## Cu in Fm-3m, free-standing 0.21 nm thick (111) film, 1 atomic layer, 300 K, current along [1-21]
PBEsol on rescaled r2SCAN geometries results
remark: not checked against measurements
ballistic conductance per width (Fermi level shifted by -0.2 eV): 3.19 G₀/nm
ballistic conductance per width (Fermi level shifted by -0.1 eV): 3.24 G₀/nm
ballistic conductance per width (Fermi level shifted by +0.1 eV): 3.32 G₀/nm
ballistic conductance per width (Fermi level shifted by +0.2 eV): 3.37 G₀/nm